DFT results

Compound & Space group & Case & Functional & Remark & Result \\
\hline
NiAs-type rhodium monotelluride & - & (11$\bar{2}$0)-oriented single crystal, current in the (11$\bar{2}$0) plane at 90° to [0001], completely diffuse boundary scattering at the surfaces & r2SCAN + a Boltzmann size-effect model & not checked against measurements; its bulk resistivity comes from a calculation that missed its lab check & thin-film resistivity at 295 K and 5 nm thickness 40.2 uOhm cm; thin-film resistivity at 295 K and 10 nm thickness 33.8 uOhm cm; thin-film resistivity at 295 K and 20 nm thickness 30.7 uOhm cm \\
zinc-blende SiGe & F-43m & Ta on Si's site, an ordered alloy, in its lowest form at each charge & DFT-HSE06 & not checked against measurements & minimum principal component of the elastic dipole tensor for q = 0 (positive = expansive) 4.9 eV; P$_{2}$ (q = 0), elastic dipole tensor eigenvalue with P$_{1}$ ≤ P$_{2}$ ≤ P$_{3}$ (positive for expansion) 4.9 eV; largest principal value of the elastic dipole tensor in charge state 0 (positive for lattice expansion) 7.8 eV \\
a shorted capacitor of tetragonal (P4mm) BaTiO3 (001) between Ir-ended IrAl(001) electrodes & - & 17 cation planes thick, ending in BaO, CsCl-type IrAl strained to fit the film, abrupt single-domain model & PBEsol on r2SCAN+rVV10 geometries & the same calculation in HSE06 missed its lab check; the electrode is strained by up to 6.2%; carriers spilled into the film in r2SCAN+rVV10, so barriers and fields reflect a pinned band edge, not the interface & electron Schottky barrier height with polarization pointing away from the interface -0.32 eV; electron Schottky barrier height with polarization pointing toward the interface 0.54 eV; p-type Schottky barrier with polarisation pointing away from the interface 2.16 eV; p-type SBH (polarization into the interface) 1.31 eV \\
gaseous ZnCl(hfac) & - & name: chloro(hexafluoroacetylacetonato)zinc & binary-encounter-Bethe (BEB) theory on Hartree-Fock orbitals with an ωB97M-V threshold & not checked against measurements & Maxwellian-averaged ionization rate coefficient at an electron temperature of 2 eV 1.7e-16 m³/s; Maxwellian-averaged ionization rate coefficient at an electron temperature of 3 eV 1.7e-15 m³/s; Maxwellian-averaged ionization rate coefficient at an electron temperature of 5 eV 1.4e-14 m³/s; Maxwellian-averaged ionization rate coefficient at an electron temperature of 10 eV 9e-14 m³/s \\